crystal & symmetry & method & remark & E − E(C2/m) [meV atom⁻¹] \\
\hline
AsS$_{2}$ & P-3m1 & LDA (VWN) & doubtful: it includes the strain energy of another functional's geometry & 62.11 \\